Computed values

CoSc₇Cl₁₂ [R-3], Zr(Sc) defect (next to 5 Cl and 1 Co), substituted fraction x = 1/14 by PBE0-1/3 -> calculated width of the largest electronic gap close to EF 1.862 eV, calculated ε(lowest unoccupied) − ε(highest occupied) 1.862 eV, M_tot per cell 1 μB, maximum spin magnetic moment on a single atom 1.108 μB